Formula	Symmetry	Case	Theory	Remark	Result
bare (110) face of molybdenum	-	reaction Mo(CO)6 → Mo(CO)5* + CO* at a full inhibitor layer of trimethylamine (bound by NMe3 → C3H8N* + ½ H2; 3.3 per nm²), 1.54 nm² supercell	optB88-vdW//r2SCAN+rVV10	not checked against measurements; the top may be a constrained point on the way into the layer	transition-state energy (relative to the separated reactants) -0.15 eV; shift of the transition-state energy by the inhibitor (inhibited less uninhibited surface, each at its best site) 4.17 eV
wurtzite ZnO doped with 8.33% Sr on the cation sites	-	fully relaxed, single Zn44Sr4O48 SQS, single domain	r²SCAN	the same calculation in r2SCAN+rVV10 missed its lab check	piezoelectric constant d33 14.8 pm/V; piezoelectric constant d31 -7.2 pm/V; piezoelectric constant d15 -13.8 pm/V; piezoelectric constant d33,f of a clamped film (along c) 6.85 pm/V
Ni(111) at zero adsorbate coverage	-	removal of one surface atom as Ni(g), 0.62 nm² surface cell	r2SCAN+rVV10	not checked against measurements; an upper bound	removal energy (at the easiest site found, with any ligands taken from the surface) 6.13 eV
the reaction cyclo[CCHCHCHCH]* + O* → cyclo[CCCHCHCH]* + OH* on Ru(10-11)	-	-	r2SCAN+rVV10//rev-vdW-DF2	the same calculation in rev-vdW-DF2 missed its lab check	activation barrier from the separately adsorbed reactants 1.62 eV
the gas-phase dissociative electron attachment e⁻ + RuF(NH2) → Ru(NH2)⁻ + F	-	-	B2GP-PLYP-D3(BJ)//ωB97X-D3(BJ)	not checked against measurements; a ground state's spin is unsure	thermochemical threshold energy at 0 K 4.30 eV
H-doped Σ9 (114)[1-10] symmetric tilt grain boundary in bcc W	-	area per solute atom of 0.85 nm²	r²SCAN	this method missed its lab check	segregation energy from an interstitial site in bulk W (negative if bound) (most stable site) -1.07 eV
antipolar orthorhombic (Pbca) Hf0.5Zr0.5O2 with Al on 6.25% of the cation sites, Ge on 3.12% of the cation sites and compensating vacancies on 1.56% of the O sites	-	stress-free, one quasi-random Zr15Hf14Al2GeO63 cell	r2SCAN+rVV10	-	effective coordination number of Al 5.7; mean bond length of Al 1.965 Å; effective coordination number of Hf 6.6; mean bond length of Hf 2.122 Å; effective coordination number of Zr 6.7; mean bond length of Zr 2.142 Å
dissociation of RuO2H into RuO2 and H in the gas phase	-	-	PBE0-D3(BJ)//ωB97X-D3(BJ)	not checked against measurements	bond dissociation energy at 0 K 2.61 eV
aqueous conversion of [TiF3(H2O)3] (octahedral, doublet) to [TiF3(H2O)2] (trigonal bipyramidal, doublet)	-	water gained or lost referenced to the liquid	ωB97M-V/SMD//B3LYP-D4 with no outer waters	not checked against measurements	standard Gibbs energy change at 25 °C 18.1 kJ/mol
amorphous In-Ga-Zn oxide (In:Ga:Zn = 1:3:6)	-	Ga atom (bonded to 4 O; 3.64 Å from the defect) at an O vacancy holding one H (charge -1; as H on metal; the missing O was bonded to 1 Ga and 3 Zn; nearest metals Ga at 1.7 Å, Zn at 2.0 Å, Zn at 2.7 Å, Zn at 3.1 Å and Zn at 3.2 Å)	LAK on r2SCAN geometries	such values missed their lab check; a learned potential made the glass; it may ionize in a larger cell; metals trap two of the electrons, and in HSE06 such forms are almost never as stable as charge +1	quadrupole coupling C_Q of ⁷¹Ga -13.4 MHz
diamond (carbon)	-	substitutional Na dopant, uncharged, 3 unpaired e⁻	PBEsol (partly with r2SCAN force constants) + T-matrix	not checked against measurements; leaves out scattering by the defect's spin or reorientation; from a small supercell, whose images affect the defect strongly; rough, as a distortion around the defect is nearly unstable	resonant phonon-scattering frequency 3.4 THz
β-Si3N4	P63/m	Ti on Si's site next to a vacancy of N, charge -2, spin 1/2, on the N site with 3 Si at a mean 1.74 Å, about Cs symmetry, nucleus: Ti with 3 N at 2.00 to 2.02 Å, part of the defect and with the most spin	HSE	not checked against measurements	quadrupole coupling eQVzz/h of ⁴⁷Ti 46.7 MHz; field-gradient asymmetry η 0.22